According to PET-MAD-S 1.6 (machine-learned potential), Pb2Zn3S3Se2 (R3m) has a heat of formation of -0.70 eV atom⁻¹.